Computed values

the reaction of water with Si(OH)3–CH(SiH3)2 (model compound for SiC or SiCO) that cleaves the Si–C linkage in aqueous solution (associative pathway in pure water, 3 extra explicit H2O) was studied in ωB97M-V/SMD//B3LYP-D4 (remark: this method missed its lab check), where its Gibbs free energy of activation ΔG‡ at 25 °C for the greatest climb from the reactants or any previously reached minimum equals 152.9 kJ/mol and its base-10 logarithm of the per-bond Eyring rate (s⁻¹) in neat water at 25 °C equals -14.0.

the reaction Ta(HN(CH3)2)(N(CH3)2)2(NH2)* → Ta(N(CH3)2)2(NH2)* + HN(CH3)2* on N-terminated ε-TaN(10-11) was studied in r2SCAN+rVV10//rev-vdW-DF2 (remark: this method puts whole depositions too far uphill), where its surface reaction energy ΔE, each adsorbate in its own cell equals -1.04 eV.

the gas-phase dissociation InH2(NMe3)⁺ → InH(NMe3)⁺ + H was studied in ωB97M-V//ωB97X-D3(BJ) (remark: not checked against measurements), where its D(0 K) equals 3.00 eV.

The reaction Hf-N + H2O → Hf-OH + H-N of one molecule with one Hf-N bond in amorphous Hf2Si2O5N2 (at one 2.12 Å bond picked as typical, with the attacked Hf bonded to 3 O and 2 N, and the leaving N to 1 Si and 2 Hf at angles of 99° and 135° to the bond) was studied in transition-state theory on r2SCAN+rVV10 (remark: not checked against measurements; a learned potential made the glass; the search is unsure in glasses with a metal; the attacked bond doesn't fully break; no tunnelling or back reaction), where its base-10 logarithm of the unimolecular rate constant in s⁻¹ for reaction of the pre-reactive complex at 400 °C equals 10.9, its reaction rate per bond at 400 °C in equilibrium with a gas reservoir at 1 bar (log10 of the value in s⁻¹) equals 0.0, its base-10 logarithm of the unimolecular rate constant in s⁻¹ for reaction of the pre-reactive complex at 900 °C equals 12.0 and its reaction rate per bond at 900 °C in equilibrium with a gas reservoir at 1 bar (log10 of the value in s⁻¹) equals 2.1.

Within HSE06 on r2SCAN geometries, an O atom (bonded to 1 In, 1 Ga and 2 Zn; 3.86 Å from the defect) at interstitial H (charge -1; as H on metal; nearest metals Zn at 1.6 Å, In at 1.8 Å, Ga at 2.5 Å, Zn at 3.0 Å and In at 3.2 Å) in a-InGaZnO4 model prepared by cooling at 270 K/ps (remark: such values missed their lab check; a learned potential made the glass; usually not the lowest form at this charge) is found to have a ¹⁷O quadrupolar coupling constant C_Q of -2.24 MHz.

the reaction MoO2Cl2* + SiCl3* → MoO2Cl* + SiCl4* on Mo/Si-terminated tetragonal MoSi2(110) was studied in optB88-vdW//rev-vdW-DF2 (remark: the same calculation in rev-vdW-DF2 missed its lab check), where its reaction barrier referenced to the separately adsorbed reactants equals 0.73 eV.

the gas-phase reaction Ga(OtBu)3 + H2S → Ga(OtBu)2(SH) + tBuOH was studied in transition-state theory on ωB97M(2)//PBE0-D3(BJ) (remark: not checked against measurements; the reactants first form a complex; the barrier from the reactants' complex may be much higher), where its log10 of the pseudo-first-order rate coefficient (s⁻¹) at 200 °C under 100 Pa of the co-reactant equals 3.8, its log10 of the pseudo-first-order rate coefficient (s⁻¹) at 300 °C under 100 Pa of the co-reactant equals 3.5 and its log10 of the pseudo-first-order rate coefficient (s⁻¹) at 400 °C under 100 Pa of the co-reactant equals 3.3.

Within transition-state theory on optB88-vdW//r2SCAN+rVV10, H2 adsorbed on a full inhibitor layer of ethanethiol (bound by EtSH + OH* → C2H5S* + H2O; 4.5 per nm²) on amorphous Al2O3 surface bearing 7.2 OH groups per nm² (surface cell area 1.11 nm²) (remark: r2SCAN+rVV10 missed its lab check on layers' densities and losses; one patch of a glass that a learned potential made; the slab has a lower form) is found to have a log10 of the rate coefficient for molecular desorption in s⁻¹ at 150 °C of 12.9, a log10 of the rate coefficient for molecular desorption in s⁻¹ at 250 °C of 12.9, a log10 of the rate coefficient for molecular desorption in s⁻¹ at 350 °C of 12.9 and a log10 of the rate coefficient for molecular desorption in s⁻¹ at 450 °C of 12.8.

Within r2SCAN+rVV10, the reaction Si-O + HF → Si-F + H-O of one molecule with one Si-O bond in amorphous SiO_x (x = 1.5) in a supercell of composition Si44O66 (at one 1.63 Å bond picked as typical, with the attacked Si bonded to 3 O and 1 Si, and the leaving O to 2 Si at an angle of 137° to the bond, at the transition state) (remark: the glass is a bond-switching model) is found to have an imaginary frequency (rest of the glass fixed) of 85 cm^-1, a Si···O separation of the attacked centre and the leaving atom of 1.82 Å, a Si–F distance (attacked atom to the molecule's F) of 1.93 Å, a F–H distance (F from the molecule, H the transferred atom) of 1.52 Å and a distance between the leaving O and the transferred H of 1.02 Å.

A C atom (in C3H8N; bonded to 2 H, N and C) of the adsorbed product of the step Hf(NEtMe)4 → Hf(NEtMe)3* + NEtMe* on bare wurtzite ZnO(10-10) (coverage 0.75 per nm²) was studied in HSE06 ΔSCF on r2SCAN+rVV10 geometries (remark: not checked against measurements; the product may have lower forms), where its C 1s CLS relative to C bonded to 2 H, one N and one C in an isolated Hf(NEtMe)4 molecule equals -0.71 eV.

Nb on Mo's site next to interstitial H in 2H-MoS2 (P63/mmc) (2H polytype, at the measured lattice, charge 0, Cs symmetry, local vibrational mode: the 2nd highest of 3, a bend or wag of H across its bond to S) was studied in RPBE (remark: the structure may be metastable in r2SCAN), where its wave number within the harmonic approximation equals 532 cm^-1.

pseudomorphic Zr on Mg(0001) (1 monolayer) was studied in r2SCAN+rVV10, where its electron work function equals 4.26 eV, its nearest-neighbour distance between first-layer atoms and substrate Mg atoms equals 3.17 Å, its absolute value of the Hirshfeld-projected spin moment per atom, top layer equals 0.72 μB and its d-band center of the top layer relative to the Fermi level equals 1.18 eV.

(cyclopentadienyl)tris(dimethylamido)hafnium adsorbed on a full inhibitor layer of bis(dimethylamino)dimethylsilane (bound by SiMe2(NMe2)2 + H* → SiC4H12N* + C2H7N; 1.7 per nm²) on amorphous HfO2 with 6.7 OH per nm² (1.19 nm² cell) was studied in HSE06-D3(BJ)//r2SCAN+rVV10 (remark: not checked against measurements; one patch of a glass that a learned potential made), where its energy change on adsorption of the intact molecule (negative if bound) equals -0.90 eV.

the gas-phase reaction BiH2(vinyl) → BiH + C2H4 was studied in CCSD(T)//PBE0-D3(BJ) (remark: not checked against measurements; spin-orbit coupling is treated only roughly), where its ΔH(298 K) of reaction equals -22.9 kJ/mol.

rock salt Al0.83Sc0.17N with In on 4.17% of the cation sites (stress-free, one quasi-random Al38Sc8In2N48 cell) was studied in r2SCAN (remark: the same calculation in r2SCAN+rVV10 missed its lab check), where its energy difference from the wurtzite phase, E − E_wurtzite equals 297.4 meV per formula unit.

Within r2SCAN+rVV10, Pca2_1 ZrO2:Ta with 12.5% Ta and 3.12% charge-compensating vacancies, both on the cation sublattice (fully relaxed (zero stress), one Zr27Ta4O64 SQS realization, single ferroelectric domain, Voigt axes 1 ∥ long lattice vector and 3 ∥ P counted from fluorite) (remark: not checked against measurements) is found to have an elastic constant C11 of 350 GPa, an elastic constant C22 of 364 GPa, an elastic constant C33 of 349 GPa, an elastic constant C23 of 116 GPa, an elastic constant C13 of 102 GPa and an elastic constant C12 of 134 GPa.

oxygen atom at a regular site near the amorphous Al2O3/amorphous InGaZn4O7 interface (3.0 Å into the amorphous Al2O3 from interface 1, total charge +1, reaction: O-H → H on another O, sought towards the channel's middle) was studied in r2SCAN + harmonic transition-state theory (remark: one path at one site in one model; only H's modes are counted, with one too many at the saddle; no tunnelling; not checked against measurements), where its k_f,H/k_f,D at 125 °C equals 1.0, its k_f,H/k_f,D at 400 °C equals 1.0, its k_H/k_D for the reverse reaction at 125 °C equals 1.0 and its k_H/k_D for the reverse reaction at 400 °C equals 1.0.

Within transition-state theory on rev-vdW-DF2//r2SCAN+rVV10, the reaction N-H* + RuCpEt(CO)2 → N-RuEt(CO)2* + CpH (RuCpEt(CO)2 = dicarbonyl(cyclopentadienyl)(ethyl)ruthenium) on amorphous Si3N4 with 4.3 NH2 and 4.3 NH per nm² (1.16 nm² cell, gas at 10 Pa) (remark: this method missed its lab check on sticking probabilities; a higher saddle may lie on the way; its edge-sharing tetrahedra may be unusually reactive; one patch of a glass that a learned potential made; the slab has a lower form) is found to have a lg(r_net / s⁻¹) per site, competing pathways excluded, T = 150 °C of -11.6, a lg(r_net / s⁻¹) per site, competing pathways excluded, T = 250 °C of -9.8, a lg(r_net / s⁻¹) per site, competing pathways excluded, T = 350 °C of -8.4 and a lg(r_net / s⁻¹) per site, competing pathways excluded, T = 450 °C of -7.5.

Within r2SCAN, a Ga atom (bonded to 4 O at 1.82 to 1.88 Å) in non-crystalline In–Ga–Zn oxide with [In]:[Ga]:[Zn] = 2:3:1 (pristine structure from quench run 2) (remark: such values missed their lab check; a learned potential made the glass) is found to have a C_Q(⁷¹Ga) of 15.6 MHz and an EFG asymmetry parameter η of 0.40.

Within r2SCAN, an O vacancy near the interface of SiO2 on the polar faces of 4H-SiC (interface 2 between 4H-SiC (C face, (000-1)) and amorphous SiO2, 2.5 Å into the SiO2, 2 Si nearest neighbours) (remark: one site in one model; a metastable level in HSE06; the same calculation in HSE06 missed its lab check) is found to have a thermodynamic transition level ε(+2/+1) relative to the 4H-SiC valence band maximum of 0.33 eV.

the gas-phase dissociative electron attachment e⁻ + Mg(OH)(OMe) → Mg(OH)⁻ + OCH3 was studied in ωB97M-V//ωB97X-D3(BJ) (remark: not checked against measurements), where its minimum energy thermochemically required for the reaction at 0 K equals 2.87 eV.

Within r2SCAN, a Ga atom (bonded to 6 O; 3.71 Å from the defect) at an O vacancy holding one H (charge +1; as H on metal; the missing O was bonded to 3 Ga; nearest metals Ga at 1.8 Å, Ga at 2.0 Å, Ga at 2.2 Å, Ga at 3.1 Å and Zn at 3.1 Å) in non-crystalline In–Ga–Zn oxide with [In]:[Ga]:[Zn] = 1:4:1 (remark: such values missed their lab check; a learned potential made the glass) is found to have a C_Q(⁷¹Ga) of 4.5 MHz and an EFG asymmetry parameter η of 0.63.

Within ωB97M-V//r2SCAN+rVV10, Si(OEt)4 adsorbed on amorphous SiO2 with 4.1 Si-CH3 per nm² (undissociated, 0.69 molecules/nm²) (remark: not checked against measurements; one small patch, and a learned potential made the glass) is found to have an adsorption energy (negative if bound) of -0.88 eV.

The initial uptake of MoO2Cl2 after the inhibitor 3-hexyne (100 Pa; a full layer wherever it stays) on bare (001)-oriented C54 TiSi2 compared to amorphous HfO2 having 6.7 OH sites per square nanometer (at 10 Pa precursor) was studied in transition-state theory on r2SCAN+rVV10 (no better than guessing on published processes) (remark: this method missed its lab check on sticking probabilities; first steps on ideal surfaces, not a film's selectivity; one patch of a glass that a learned potential made; the limits are for a further step that takes 1 s or no time; the slab has a lower form; this approach missed its lab check on selectivity; uptake on TiSi2(001) may be too high), where its lower limit of log10 of the uptake rate on TiSi2(001) over that on HfO2 at 550 °C equals -3.8 and its upper-bound log10 uptake-rate ratio TiSi2(001)/HfO2 at 550 °C equals 0.0.